DFT results

orthorhombic Fe2CuZn in Cmm2, no. 35 was studied in r2SCAN, where its elastic stiffness constant C11 equals 162 GPa, its elastic stiffness constant C12 equals 148 GPa, its elastic stiffness constant C13 equals 129 GPa, its elastic stiffness constant C22 equals 254 GPa, its elastic stiffness constant C23 equals 59.4 GPa and its elastic stiffness constant C33 equals 247 GPa.
Within r2SCAN, RbK2GdNb2O8 in P-3m1 is found to have a volume of 18.2 Å^3/atom.
Fe-57 Moessbauer spectrometry of monoclinic FeH3C4PO4 in Cc, no. 9 was studied in r2SCAN+rVV10, where its isomer shift at Fe nuclei relative to bcc Fe equals -0.32 mm/s, its quadrupolar splitting for Fe equals 2.15 mm/s, its electric field gradient Vzz at Fe equals 12.9 ×10²¹ V/m² and its ηQ(Fe) equals 0.08.
Within r2SCAN, rhombohedral Li2PuPd2P2 in R-3m, no. 166 is found to have a volume magnetization μ0M of 0.51 T and a spin polarization ratio at the Fermi level of 70 %.
monoclinic Rb2Na2P2Se6 in C2/m, no. 12 was studied in r2SCAN+rVV10 shifted to the HSE06 gap, where its threshold energy for direct absorption of 1 per micrometer equals 3.44 eV, its calculated blueshift of the absorption onset from the bandgap equals 0.46 eV, its threshold energy for direct absorption of 10 per micrometer equals 4.10 eV, its direct-transition absorption coefficient α(589 nm) equals 0.00 per μm and its ideal solar cell efficiency for a 0.5 μm thick absorber with direct absorption only equals 1.4 %.
monoclinic Pt7Ga3 in C2/m, no. 12 was studied in r2SCAN, where its E_f equals -0.52 eV/atom.
Within r2SCAN+rVV10, triclinic C15H10ClNO4S in P-1, no. 2 is found to have an absolute value of eQV_zz/h at the sulfur nucleus of 7.33 MHz, a S NQR frequency ν_NQR (highest line) of 3.71 MHz, an electric field gradient Vzz at Cl of 35.0 ×10²¹ V/m², a ηQ(Cl) of 0.10, an absolute value of eQV_zz/h at the chlorine nucleus of 69.1 MHz and a Cl NQR frequency ν_NQR (highest line) of 34.6 MHz.
monoclinic AlSeBr7 in Pc, no. 7 was studied in r2SCAN+rVV10 shifted to the HSE06 gap, where its threshold energy for direct absorption of 1 per micrometer equals 3.17 eV, its calculated blueshift of the absorption onset from the bandgap equals 0.03 eV, its threshold energy for direct absorption of 10 per micrometer equals 3.22 eV, its direct-transition absorption coefficient α(589 nm) equals 0.00 per μm and its ideal solar cell efficiency for a 0.5 μm thick absorber with direct absorption only equals 3.0 %.
Within r2SCAN+U, orthorhombic LiFePtO4 in Imma, no. 74 is found to have a mean Fe spin moment together with the spin it induces in its surroundings of 5 μ_B.
Sr5YSe6 in C2/m was studied in r2SCAN+rVV10, where its volume equals 28.9 Å^3/atom.
Within r2SCAN+rVV10, monoclinic Ba6Te3SeI2 in C2/m, no. 12 is found to have a ⟨V_Bader⟩(Ba) of 30.3 Å3, a ⟨V_Bader⟩(Te) of 54.3 Å3, a ⟨V_Bader⟩(Se) of 46.3 Å3 and a ⟨V_Bader⟩(I) of 51.7 Å3.
hexagonal YCu3Zn2 in P6/mmm, no. 191 was studied in r2SCAN, where its average net Bader charge per Y atom equals 1.70 e, its average net Bader charge per Cu atom equals -0.44 e and its average net Bader charge per Zn atom equals -0.19 e.